Task: estimate the perturbation theory (r2SCAN) result for NaCu$_7$Ti$_2$Se$_8$ (F-43m) (temperature: 300, bands: hse06, carriers: electrons, doping: 19).
Answer: electronic permittivity, as AMSET was given it 7.9